Simulation summary

Crystal  Symmetry  Case  Method  Adsorption energy of H by HSE06+D4 [eV]  Adsorption energy of CO by HSE06+D4 [eV]  Adsorption energy of H less that of CO by HSE06+D4 [eV]
Ni7CoSi8  P-1  (-111) face  the study of adsorption in HSE06+D4 (starting from r2SCAN's structures)  -0.54  -1.61  1.07